PET-OMAD-S (machine-learned potential) gives a neutral lanthanum vacancy in La2Rh3AuGa4 (P-4m2, no. 115) (30-atom supercell, referenced to the pure elements) (remark: doubtful: it relaxed to a cell whose proportions differ from the given one's by over 8%) a formation enthalpy of 3.44 eV. rVV10 gives a neutral Ti vacancy (site 1 of 2) in HfTi4S10 (P-3m1) (45-atom cell) (remark: doubtful: the average over energy may be far from the value at the Fermi level itself, and can even change the other way) a near-Fermi-level density of states (DOS, window half-width ≈ 0.4 eV) of 0.190 states/eV per atom. r2SCAN+D3(BJ) predicts that Zn3AsPO8 (P1) has a static dielectric constant of 9.3. DFT-r2SCAN gives a (11-20)-oriented slab of BaSrPtSi (around 11 Å in thickness, indices relative to the ordered structure's axes) a near-Fermi-level density of states (DOS, window half-width ≈ 0.2 eV) of 0.755 states/eV per atom. DFT-HSE06 predicts that the (100) surface of Rb2NiBr5 (I4mm) (11.1 Å film) has a largest single-site spin moment (m_max) of 1.197 μ_B. DFT-PBEsol gives a neutral chlorine vacancy (site 2 of 3) in Hg2AsCl2 (C2/m, no. 12) (40-atom supercell) a calculated HOMO-LUMO gap of 0.000 eV. MS-B86bl predicts that ZrTi4(110) surface (I4/m, no. 87) (13.9 Å thick film) has a near-Fermi-level density of states (DOS, window half-width ≈ 0.2 eV) of 1.446 states/eV per atom. r2SCAN+SOC predicts that SrRuIrGa2(100) surface (I-4m2, no. 119) (12.7 Å thick film) (remark: doubtful: it includes the strain energy of another functional's geometry) has an E_surf of 1.50 J/m².